Within DFT-PBE, In6Ni6Ho (P6/mmm, no. 191) is found to have an E_f of -0.21 eV per atom.

Within DFT-PBE, Ti4Al2CN (P-3m1) (remark: doubtful: it includes the strain energy of another functional's geometry) is found to have an E_f of -0.96 eV per atom.

Within SevenNet-0 (machine-learned potential), a freestanding sheet of ZnSiS3 (remark: doubtful: it includes the strain energy of another functional's geometry) is found to have an E_f of -0.44 eV per atom.

V2Ti4Ba3O15 (C2, no. 5) was studied in PBE+U, where its E_f equals -3.28 eV per atom.